hybrid DFT (HSE06) predicts that ordered BaRhSi1.5Ge1.5 [C2] has an electronic density of states near the Fermi level (within about 0.4 eV) of 0.345 states/eV per atom, a max. Γ phonon freq. (computed cell) of 337.4 cm^-1 and a ΔH_mix relative to BaRhGe3 (I4mm) and BaRhSi3 (I4mm) of -4.633 meV per atom.